DFT results

| Compound | Space group | Functional | Remark | Energy difference ΔE with respect to the fluorite structure [meV atom⁻¹] |
|---|---|---|---|---|
| anatase-type ZrO2 | I41/amd | DFT (r2SCAN) | - | -7.46 |
| anatase HfO₂ | I4₁/amd | DFT-PBE | doubtful: it includes the strain energy of another functional's geometry | -80.62 |
| CeO2 | P42/mnm | DFT-PBEsol | - | 176.8 |
| CaF2 | Pmc21 | DFT (r2SCAN) | doubtful: it includes the strain energy of another functional's geometry | 202.2 |
| SrF₂ | Pmc2₁ | PET-MAD-S 1.6+D3(BJ) (machine-learned potential) | - | 227.5 |
| RuSi₂ | I4/mmm | SCAN | doubtful: it includes the strain energy of another functional's geometry | 59.10 |